monoclinic lanthanum cobalt oxide (LaCoO3) (space group No. 15) was studied in r²SCAN+U, where its magnetization M equals 0.00 μ_B/atom. As measured, LaCoO3 (phase not stated) has a saturation moment per atom of 0.12 μB (10 K, tensile-strained epitaxial film on LSAT(110), magnetization curve).

Within DFT-r2SCAN, orthorhombic LaVS3 (space group No. 62) is found to have a magnetization M of 0.40 μ_B/atom.